DFT results

[r2SCAN+rVV10] Sn2O3 in R-3, No. 148: E_onset (α = 10 μm⁻¹) = 3.194 eV, reflectance R at λ = 589 nm = 15.31 %, real part of the complex refractive index at 589 nm = 2.286, 589 nm extinction coefficient = 0.000, real part of the complex refractive index at 193 nm = 1.705, 193 nm extinction coefficient = 0.735
[r²SCAN] Ir2PdSi2 in P4/mbm, No. 127, V_{Si}^{0} center, pure-element reservoirs, 40-atom supercell: energy of formation = 2.19 eV
[HISS] Mg3Se2Te in Cc, No. 9: computed electronic band gap = 3.61 eV
[r²SCAN] BaAgCrTe3 in P21/m, No. 11 (remark: doubtful: it includes the strain energy of another functional's geometry): formation energy from the elements = -0.87 eV per atom
[BEEF-vdW] Cu4AlInS6 in Cm (remark: doubtful: it includes the strain energy of another functional's geometry): excess enthalpy over a mechanical mixture of Imm2 Cu2AlS3 and Imm2 Cu2InS3 = 4.719 meV/atom
[HSE] ordered BeSnP0.5As1.5 in C2, No. 5, Pb_{Sn} center, Pb doping level: 25%: a-axis lattice constant = 12.49 Å, cell length b = 5.570 Å, unit-cell parameter c = 5.568 Å, ⟨d⟩ from the doped site to its 4 NNs = 2.656 Å, ΔV_atom/V_atom = 1.134 %
[SG4] ordered Sn0.6Ge0.4Se2 in P-1, No. 2, Ge_{Sn}^{0} center (site 2 of 2), pure-element reservoirs, 30-atom supercell (remark: doubtful: it includes the strain energy of another functional's geometry): energy of formation = 0.76 eV
[rVV10] Hf3S2Te4 in P3m1, No. 156, I_{Te} center (site 1 of 4), substitution level 1/16: substitution energy E_sub = -0.56 eV